DFT results

We ran rev-vdW-DF2 on one antimony atom on an unsupported, defect-free monolayer of 1H-TaS$_2$ (as adsorbed) and found that its Bader charge of Sb is 0.95 e, its Hirshfeld atomic spin moment, Sb is 0.00 μB, its net spin moment is 0 μB, its closest Sb–S distance is 2.53 Å and its closest Sb–Ta distance is 3.00 Å.

We ran r2SCAN on r2SCAN+rVV10 geometries on a Sb atom (bonded to 3 N) of gaseous tris(dimethylamido)antimony (Sb(NMe2)3) (free molecule) and found that its atoms-in-molecules (AIM) charge on Sb in the ground state is 1.57 e and its Bader charge on Sb in the core-hole state, including the charge of the hole is 1.84 e.

We ran r2SCAN on amorphous W$_2$N with one added Sb atom (geometry-optimized from the largest cavities, site average) (remark: a learned potential made the glass) and found that its Bader charge of Sb at the saddle point of the lowest-barrier hop is -0.27 e, its volume enclosed by the zero-flux surfaces around Sb at the lowest-barrier hop's saddle point is 21.6 Å3, its Sb magmom at the transition state of the easiest hop is 0.0 μB and its d$_{min}$(Sb–X), X = any atom, at the lowest-energy-barrier saddle point is 2.57 Å.

When Sb on In's site at the antiphase boundary on (110) in InAs (space group F-43m) (after sliding sideways from the ideal structure, charge 0) is calculated with r2SCAN, the net atomic charge of Sb from Bader analysis, site nearest the fault plane is 0.32 e, the nearest-neighbour distance of Sb at the site closest to the fault plane is 2.681 Å, the QTAIM charge of Sb at a site remote from the fault is 0.60 e, the nearest-neighbor distance of Sb far from the fault is 2.77 Å and the relaxation volume at a bulk-like site far from the fault plane is 12.7 Å3.

When decohesion at a (111) layer of antimony atoms substituting for copper in Cu (copper) (space group Fm$\bar{3}$m, #225) (4.52 Sb atoms/nm² (1 per 4 primitive surface cells), charge-neutral supercell, cleaved between atomic layers 2.06 Å apart, Sb on the relaxed cleavage surface) is calculated with r2SCAN, the Bader charge on Sb is 0.00 e, the nearest Sb–Cu separation is 2.651 Å and the Sb height above the topmost host atom is 0.80 Å.

When Sb single atom on pristine 1T-phase ZrS$_2$ monolayer, free-standing (as adsorbed) is calculated with r2SCAN+rVV10, the Bader charge of Sb is 0.87 e, the closest Sb–S distance is 2.57 Å and the closest Sb–Zr distance is 2.82 Å.

We ran r2SCAN on Sb on Ru's site at the I1 stacking fault on (0001) in Ru (space group P63/mmc) and found that its net atomic charge of Sb from Bader analysis, site nearest the fault plane is 0.36 e, its nearest-neighbour distance of Sb at the site closest to the fault plane is 2.729 Å, its QTAIM charge of Sb at a site remote from the fault is 0.43 e, its nearest-neighbor distance of Sb far from the fault is 2.705 Å and its relaxation volume at a bulk-like site far from the fault plane is 5.9 Å3.

When one Sb atom dissolved in the fluorosilicate dielectric (SiOF) with 7% F (charge state +2, averaged over the lowest-energy site in each cell) is calculated with r2SCAN (remark: the glass is a bond-switching model), the Bader charge of Sb is 1.50 e and the net spin moment is 1 μB.

When amorphous Si$_2$N$_2$O with one added Sb atom (charge state 0, averaged over the lowest-energy site in each cell) is calculated with r2SCAN (remark: a learned potential made the glass; the guest binds to a flaw of the glass in some cells), the Bader charge of Sb is 0.55 e and the net spin moment is 1 μB.

We ran r2SCAN on amorphous InGaZnO$_4$ with one added Sb atom (charge state +5, averaged over the lowest-energy site in each cell) (remark: a learned potential made the glass) and found that its Bader charge of Sb is 3.03 e and its net spin moment is 0 μB.

When GaSe monolayer, free-standing, with one top-side Se point vacancy and one Sb atom (initial adsorption site, atom arriving from below) is calculated with r2SCAN+rVV10, the Bader charge of Sb is 0.04 e, the Hirshfeld atomic spin moment, Sb is 2.71 μB, the net spin moment is 3 μB and the closest Sb–Se distance is 3.77 Å.

We ran r2SCAN on a defect pair of an O monovacancy and Sb on the Sn site (V$_{\mathrm{O}}$–Sb$_{\mathrm{Sn}}$) in cassiterite (stannic oxide) (charge +1, atom: Sb with 5 O at 2.07 to 2.13 Å, part of the defect) (remark: the vacancy's electrons may be shared out unevenly) and found that its QTAIM atomic charge of Sb in the ground state is 2.12 e.

When one Sb atom on substrate-free monolayer 1H-MoSe$_2$ with a Mo-centred vacancy complex that includes all six Se neighbours, three from each face (as adsorbed) is calculated with r2SCAN+rVV10, the Bader charge of Sb is -0.44 e, the Hirshfeld atomic spin moment, Sb is 0.02 μB, the net spin moment is 1 μB and the closest Sb–Mo distance is 2.96 Å.

When a single Sb impurity in carbon-doped silicon oxide (SiCOH) with 25% CH$_2$ bridging (charge state +2, averaged over the lowest-energy site in each cell) is calculated with r2SCAN (remark: the glass is a bond-switching model), the Bader charge of Sb is 1.31 e and the net spin moment is 1 μB.

We ran r2SCAN on an interstitial Sb solute atom in hydrogen-containing amorphous silicon nitride (SiN:H, 20% H) (charge state +2, averaged over the lowest-energy site in each cell) (remark: the glass is a bond-switching model; the guest binds to a flaw of the glass in some cells) and found that its Bader charge of Sb is 1.19 e and its net spin moment is 1 μB.

We ran r2SCAN on a single Sb impurity in OSG (SiCOH) with a CH3/Si ratio of 1 (charge state 0, averaged over the lowest-energy site in each cell) (remark: the glass is a bond-switching model) and found that its Bader charge of Sb is 0.58 e and its net spin moment is 1 μB.

When a Sb atom (bonded to 3 O) of gaseous triethoxoantimony (Sb(OEt)3) (isolated molecule) is calculated with r2SCAN on r2SCAN+rVV10 geometries, the atoms-in-molecules (AIM) charge on Sb in the ground state is 1.87 e and the Bader charge on Sb in the core-hole state, including the charge of the hole is 2.25 e.

When a Sb atom (bonded to 3 Si) of gaseous tris(trimethylsilyl)antimony (Sb(SiMe3)3) (free molecule) is calculated with r2SCAN on r2SCAN+rVV10 geometries, the atoms-in-molecules (AIM) charge on Sb in the ground state is -0.43 e and the Bader charge on Sb in the core-hole state, including the charge of the hole is -0.74 e.

We ran r2SCAN on amorphous Si$_3$N$_4$ with one added Sb atom (charge state +1, averaged over the lowest-energy site in each cell) (remark: a learned potential made the glass; the guest binds to a flaw of the glass in some cells) and found that its Bader charge of Sb is 0.92 e and its net spin moment is 0 μB.

When one antimony atom on an unsupported, defect-free monolayer of 1H-MoS$_2$ (as adsorbed) is calculated with r2SCAN+rVV10, the Bader charge of Sb is 0.29 e, the Hirshfeld atomic spin moment, Sb is 0.86 μB, the net spin moment is 1 μB and the closest Sb–S distance is 2.39 Å.

When one Sb atom on free-standing monolayer h-BN with a 21.8° tilt boundary of pentagons and heptagons, with B-B bonds (where it lands from below) is calculated with r2SCAN+rVV10, the Bader charge of Sb is 0.10 e, the Hirshfeld atomic spin moment, Sb is 0.86 μB, the net spin moment is 1 μB and the closest Sb–B distance is 2.27 Å.

When single Sb atom on free-standing graphene with a six-atom vacancy (one ring removed) whose 6 edge atoms are substituted by N (as adsorbed) is calculated with r2SCAN+rVV10, the Bader charge of Sb is 1.14 e, the Hirshfeld atomic spin moment, Sb is 0.00 μB, the net spin moment is 0 μB and the closest Sb–N distance is 2.22 Å.

When an interstitial Sb impurity in hydrogenated silicon carbonitride dielectric (amorphous SiCN:H, [H] = 39 at.%) (charge state +2, averaged over the lowest-energy site in each cell) is calculated with r2SCAN (remark: the glass is a bond-switching model), the Bader charge of Sb is 0.95 e and the net spin moment is 1 μB.

When amorphous Al$_2$O$_3$ with one added Sb atom (charge state +4, averaged over the lowest-energy site in each cell) is calculated with r2SCAN (remark: a learned potential made the glass; charge or spin leaves the guest in some cells; an electronic state is unsure), the Bader charge of Sb is 2.33 e and the net spin moment is 1 μB.

When Sb on the N site (Sb$_{\mathrm{N}}$) in beta-trisilicon tetranitride (charge +2, on the N site with 3 Si at 1.73 Å, atom: Sb with 5 N at 2.33 to 3.00 Å and 3 Si at 2.36 Å, part of the defect) is calculated with r2SCAN, the QTAIM atomic charge of Sb in the ground state is -0.58 e.

When Sb on Ga's site in zinc-blende GaAs (space group F-43m) (charge 0, atom: Sb with 4 As at 2.69 to 2.74 Å, part of the defect) is calculated with r2SCAN, the QTAIM atomic charge of Sb in the ground state is 0.59 e.

When Sb single atom on pristine 1T-phase PtS$_2$ monolayer, free-standing (as adsorbed) is calculated with r2SCAN+rVV10, the Bader charge of Sb is 0.83 e, the Hirshfeld atomic spin moment, Sb is 0.52 μB, the net spin moment is 1 μB, the closest Sb–S distance is 2.40 Å and the closest Sb–Pt distance is 2.61 Å.

When As-site Sb at the (111) ISF in AlAs (aluminium arsenide) (space group F$\bar{4}$3m, #216) (in the q = 0 charge state) is calculated with r2SCAN, the net atomic charge of Sb from Bader analysis, site nearest the fault plane is -1.94 e, the nearest-neighbour distance of Sb at the site closest to the fault plane is 2.607 Å, the QTAIM charge of Sb at a site remote from the fault is -1.94 e, the nearest-neighbor distance of Sb far from the fault is 2.604 Å and the relaxation volume at a bulk-like site far from the fault plane is 11.9 Å3.

We ran r2SCAN+rVV10 on Sb single atom + V_S(top) in free-standing 1T-HfS$_2$ monolayer (at the site where it settles coming from above) and found that its Bader charge of Sb is -0.67 e, its Hirshfeld atomic spin moment, Sb is 0.51 μB, its net spin moment is 1 μB and its closest Sb–Hf distance is 2.94 Å.

We ran r2SCAN on Sb on the In site (Sb$_{\mathrm{In}}$) in InP (indium(III) phosphide) (charge 0, atom: Sb with 4 P at 2.65 to 2.70 Å, part of the defect) and found that its QTAIM atomic charge of Sb in the ground state is 0.78 e.

We ran r2SCAN+rVV10 on one Sb atom on free-standing pristine monolayer 1H-WS2 (where it lands) and found that its Bader charge of Sb is 0.07 e, its Hirshfeld atomic spin moment, Sb is 2.72 μB, its net spin moment is 3 μB and its closest Sb–S distance is 3.63 Å.

When Sb single atom + V_Se(top) in free-standing 1T-HfSe$_2$ monolayer (initial adsorption site, atom arriving from below) is calculated with r2SCAN+rVV10, the Bader charge of Sb is 0.21 e, the Hirshfeld atomic spin moment, Sb is 0.79 μB, the net spin moment is 1 μB, the closest Sb–Se distance is 2.55 Å and the closest Sb–Hf distance is 3.01 Å.